First-principles data

At the DFT-LDA level, NiPt₂IrSi₂ (R-3m, rhombohedral) shows an a of 3.363 Å, a cell parameter along the c axis of 26.55 Å, a density of 13.35 g/cc and an average nearest-neighbor distance ⟨d_NN⟩ of 2.386 Å.
According to WC, Al₆La (Pm-3m, cubic) (remark: doubtful: differences from other cells or methods may come from unequal k-meshes, smearings or other settings) has a DOS within ~0.2 eV of E_F of 0.981 states/eV per atom.
At the SevenNet-0 (machine-learned potential) level, WTiC (P3m1, trigonal) shows a frequency of the lowest Γ-point optical mode (negative values denote imaginary frequencies) of 188.0 cm^-1.
At the GGA-PBE level, InS (Pm-3m) shows a formation energy of -0.18 eV per atom. As measured, InS (Pnnm) has a formation enthalpy of -33.6 kcal/mol (298 K, combustion calorimetry).